First-principles data

Q: What does r²SCAN+rVV10 give for an ordinary Si-O bond in the near-interface region of a-SiO₂ on a-InGaZnO₄, model 2 (2.1 Å into the amorphous SiO2 from interface 1, total charge 0, reaction: Si-O + HCl → Si-Cl + H-O) (remark: one path at one site in one model; may include a change elsewhere in the stack; not checked against measurements)?
A: The energy of the initial state relative to the neutral site alone and HCl in the gas is 0.54 eV, the energy of the transition state relative to the neutral site alone and HCl in the gas is 2.08 eV and the energy of the final state relative to the neutral site alone and HCl in the gas is 1.83 eV.

Q: What does transition-state theory on r²SCAN+rVV10 give for the reaction Si-O + H2O → Si-OH + H-O of one molecule with one Si-O bond in vitreous Y₂Si₂O₇ (attack at Si with 4 O nearest neighbors, breaking a typical 1.66 Å bond to O, which has 1 Si and 2 Y neighbors and bond angles of 99° and 126° with that bond) (remark: not checked against measurements; a learned potential made the glass; other bonds change too; includes the molecule's move from another atom, where it may react more easily; rough, as the saddle's unstable mode wasn't resolved; a higher saddle may lie on the way; no tunnelling or back reaction)?
A: The log10 of the prefactor in s⁻¹ (including the zero-point term, 25 °C) is 12.6, the log10 of the prefactor in s⁻¹ (including the zero-point term, 400 °C) is 13.0 and the log10 of the prefactor in s⁻¹ (including the zero-point term, 900 °C) is 13.1.

Q: What does transition-state theory on RPBE//r²SCAN+rVV10 give for the reaction H2O → OH* + H* (dissociative adsorption) on Ru(0001) with an ordered (2×2) adlayer of hcp-site O at θ = 1/4 (lateral cell area of 1.01 nm²) (remark: r2SCAN+rVV10 missed its lab check on barriers)?
A: The log10 of the rate constant of crossing the barrier in s⁻¹ (from the adsorbed state, 300 °C) is 6.7 and the log10 of the rate constant of crossing the barrier in s⁻¹ (from the adsorbed state, 400 °C) is 7.6.

Task: estimate the LAK on r²SCAN geometries result for a Ga atom (bonded to 3 O and 1 H; to 4 O without the defect; 1.78 Å from the defect) at an O vacancy holding one H (charge +1; as H on metal; the missing O was bonded to 2 Ga and 2 Zn; nearest metals Ga at 1.8 Å, Ga at 1.9 Å, Zn at 2.6 Å, Zn at 3.3 Å and Zn at 3.6 Å) in a-InGaZnO₄ at a low density of 5.24 g/cm³ (remark: such values missed their lab check; a learned potential made the glass).
Answer: quadrupole coupling C_Q of ⁷¹Ga 28.5 MHz

Task: estimate the LAK + Boltzmann transport with a constant mean free path result for KNa2 [P63/mmc] (r2SCAN structure) (remark: the same calculation in r2SCAN missed its lab check; a lower, magnetic state may exist).
Answer: apparent carrier density from the size of the mean Hall coefficient at 295 K 1.91 ×10²² cm⁻³ and Hall mobility at 295 K per nm of mean free path 1.41 cm²/(V s)

Q: What does RPBE give for Ge on Zr's site in rock-salt ZrN [Fm-3m] (remark: not checked against measurements)?
A: The isotropic principal value of the elastic dipole (positive if it expands the crystal) is 2.9 eV.

Q: What does rev-vdW-DF2 give for the reaction SiClI* → SiI* + Cl* on Ru/Si-terminated CsCl-type RuSi(110)?
A: The Cl-Si distance in the transition state (breaking bond) is 2.53 Å, the magnitude of the transition state's imaginary frequency (rigid slab) is 60 cm-1, the net Bader charge on the adsorbate in the transition state is -0.04 e and the zero-point correction to the forward barrier is -0.02 eV.

Q: What does RPBE on r²SCAN+rVV10 geometries give for one Hf atom on free-standing graphene with a divacancy whose 4 rim atoms are replaced by N (remark: not checked against measurements; leaving the opening costs more)?
A: The barrier to pass through the sheet from where it lands is 1.43 eV.